DFT results

RPBE//rev-vdW-DF2 run on splitting of Al acetylacetonate, Al(acac)*, into Al* and acac* on Al/Ru-terminated RuAl(110), acac: acetylacetonate (remark: this method puts whole depositions too far uphill) finished: reaction energy for separately adsorbed reactants and products = 1.57 eV
rev-vdW-DF2 on r2SCAN+rVV10 geometries run on borosilicate glass with four B to 15 Si (modelled as Si30B8O72), reaction B-O + H2 → B-H + H-O of one molecule with one B-O bond, mean over 3 typical bonds (remark: the same calculation in r2SCAN+rVV10 missed its lab check on reaction energies; the glass is a bond-switching model; at some sites the attacked bond doesn't fully break) finished: reaction energy ΔE referenced to the isolated molecule and the bare glass, negative if favorable = 0.93 eV
harmonic transition-state theory on optB88-vdW//rev-vdW-DF2 run on NH3* → NH2* + H* on Ru(0001) at a MeCp precoverage of 1.9 nm⁻², slab cell with a surface area of 1.59 nm² (remark: the same calculation in rev-vdW-DF2 missed its lab check on clean surfaces' barriers) finished: log10 of the forward rate constant in s⁻¹ at 200 °C = 3.4, log10 of the forward rate constant in s⁻¹ at 300 °C = 5.1, log10 of the forward rate constant in s⁻¹ at 400 °C = 6.2, log10 of the reverse rate constant in s⁻¹ at 300 °C, per site at unit coverages = 2.2
rev-vdW-DF2 run on bare Ir(111), ordered monolayer of the alkyne C6H10 (R-C≡CH → RCC* + ½ H2, R = butyl), 4.49 molecules per nm², 2 per cell finished: n(gauche) for the tail bonds = 0 per cell, mean count of surface attachment bonds = 4.5 per molecule, avg. bond length, adsorbate C to substrate Ir = 2.12 Å
PBEsol on HSE06 geometries run on monoclinic HfO2 in P2_1/c, #14, substitutional S on the O site neighboring an interstitial Cu atom, charge +2, spin 1/2, on the O site with 3 Hf at a mean 2.08 Å, about C1 symmetry, nucleus: Cu with 3 O at 1.91 to 1.95 Å, 1 S at 2.25 Å and 2 Hf at 2.60 to 2.61 Å, part of the defect and with the most spin finished: spin density integrated over the atom's Voronoi cell = 0.436 electrons
HISS run on substitutional Cl at the O site in a-InGaZnO with In:Ga:Zn = 3:1:1, at the oxygen site whose three bonds to indium measured 2.06, 2.06 and 2.17 Å before defect formation (remark: a learned potential made the glass; not checked against measurements; one site in one model) finished: Fermi level, counted upwards from the conduction band minimum, at which the ion takes two electrons and parts into a neutral O vacancy and a distant ion (charge +1) = 0.27 eV
TASK run on interstitial O near the interface of Al2O3 on Si(001), 0.7 Å into the Si from interface 2, the lower (001) face of Si against Al2O3, bonded to 2 Si at charge 0 (remark: one site in one model; shallow levels aren't counted) finished: charge state stable for all Fermi levels in the Si band gap = 0.00 e
HSE06-D3(BJ)//r2SCAN+rVV10 run on 5-coordinate surface site on α-AlF3(01-12), ligand transfer F* + Al(C2H5)3 → C2H5* + AlF(C2H5)2, which hands C2H5 to a top Al atom (originally bonded to 5 F), 1.92 nm² slab cell (remark: not checked against measurements; the product has a lower form) finished: net reaction energy including product desorption, relative to the separated reactants = 1.02 eV, desorption energy of the product molecule = 2.22 eV
DD-PBE0 + transition-state theory with r2SCAN prefactors run on interstitial H in amorphous InGaZnO4 of low density (4.75 g/cm³), 168-atom sample no. 4 (remark: a learned potential made the glass; the activation energy is too high, to judge by measurements) finished: log10 D (cm²/s) at 100 °C, q = +1 = -16.5, log10 D (cm²/s) at 200 °C, q = +1 = -13.3, log10 D (cm²/s) at 300 °C, q = +1 = -11.3, log10 D (cm²/s) at 400 °C, q = +1 = -9.9
HSE06 ΔSCF on r2SCAN+rVV10 geometries run on hydroxylated α-Al2O3(0001) (15.3 bridging OH/nm²), Ni atom (in C3NiO3; bonded to 3 C, and to O of the surface) of the adsorbed product of the step Ni(CO)4 → Ni(CO)3* + CO, surface concentration Γ = 0.73 nm⁻² (remark: not checked against measurements; the product may have lower forms; less sure for a transition metal in a compound) finished: E_B(Ni 2p3/2) − E_B(Ni 2p3/2 of Ni bonded to 4 C in gas-phase Ni(CO)4) = -2.51 eV
DFT-r2SCAN run on amorphous In-Ga-Zn oxide (In:Ga:Zn = 1:2:1), In atom (bonded to 6 O; to 5 O without the defect; 3.18 Å from the defect) at interstitial H (charge -1; as a hydroxyl; nearest metals In at 2.7 Å, In at 2.9 Å, Ga at 3.1 Å, Ga at 3.2 Å and In at 3.2 Å) (remark: not checked against measurements; a learned potential made the glass; metals trap two of the electrons, and in HSE06 such forms are almost never as stable as charge +1; includes a lasting rearrangement of the glass; without the cell's charged background, about 0.2 eV higher per unit of positive charge; with the core hole its sign may differ) finished: In 1s binding energy shift in the initial-state approximation, relative to the In mean in the pristine film = -0.22 eV, initial-state In 1s core-level binding energy shift relative to the same atom in the defect-free structure = -0.05 eV
DFT-HSE06 run on h-BN in P63/mmc, Si on B's site next to Si on B's site, at the measured lattice, charge +1, spin 1/2, about C1 symmetry, nucleus: N with 2 B at 1.43 to 1.44 Å and 1 Si at 1.70 Å, 1.7 Å from the atom with the most spin finished: ¹⁴N Fermi contact hyperfine constant = 18.9 MHz, dipolar hyperfine coupling T of ¹⁴N (A∥ = A_iso + 2T) = 3.14 MHz, ¹⁴N nuclear quadrupole coupling constant = -1.25 MHz, electric field gradient asymmetry parameter = 0.25, spin density integrated over the atom's Voronoi cell = 0.058 electrons, s-orbital spin population in the atom's PAW sphere = 0.007 electrons